Q: What does DFT-r2SCAN give for 2-manganese tetraphosphide (100) (top layer P, then P and P)?
A: The work function φ is 5.36 eV.

Task: estimate the DFT-r2SCAN result for Ti₃TaC₄ (210) (space group Pm3̄m) (top layer TiTaC₂, then Ti₂C₂).
Answer: work function φ 3.75 eV